Simulation summary

Crystal, System, Method, Upward displacement of the Al atom at 7.29 fs [Å], Upward displacement of the Al atom at 15 fs [Å], Upward displacement of the Al atom at 22 fs [Å], Upward displacement of the Al atom at 31.51 fs [Å], Upward displacement of the Al atom at 42.53 fs [Å], Upward displacement of the Al atom at 52.99 fs [Å]
bare RuAl(110), "recoil ejection of Al from the surface, kick along the outward normal to the Al atom, which has 6 Al-Ru and 4 Al-Al bonds to the surface and lies 0.01 Å below the highest atom, 1.00 nm² cell at 0 K, one trajectory after a recoil of 7.821 eV", r²SCAN molecular dynamics, 0.54, 1.08, 1.52, 2.05, 2.59, 3.03